Computed values

With PBEsol on r²SCAN+rVV10 geometries, we obtain for a free-standing (001) film of 8 cation layers cut from polar orthorhombic (Pca21) ZrO2 (polar axis c, 1×2 cell, with 1 × (O²⁻ added on the positive face and O²⁻ taken off on the negative face) per 53 Å² cell) (remark: not checked against measurements) a surface energy σ (mean of both faces) of 1.77 J/m2, an excess energy over the monoclinic bulk crystal (space group P21/c) of 421.1 meV per cation, a total energy of the corresponding bulk phase relative to the bulk m-phase (P21/c) of 52.3 meV per cation and a vacuum level offset ΔE_vac (positive polar face minus negative polar face) of -0.15 eV.